DFT results

Os3Zr5La7O28 (space group R-3m) by DFT-r2SCAN => modulus of rigidity (G) 84 GPa, E 213 GPa
WTiMn2O6 (space group P2_1/c) by r²SCAN+U => modulus of rigidity (G) 82 GPa, E 216 GPa